We ran DFT (r2SCAN) on Ca$_{2}$GaSn (P4/mmm) and found that its density of states N(E) averaged over approximately E$_{F}$ ± 0.2 eV is 0.374 states/eV per atom and its Fermi velocity averaged over the Fermi surface is 8.435 10⁵ m/s. We ran DFT (r2SCAN) on Ni3In2Se2 (R-3m) (-0.75% biaxial strain in the (11-20) plane) and found that its minimum optical phonon frequency ω$_{min}$ at the Γ point (imaginary modes negative) is 78.22 cm^-1.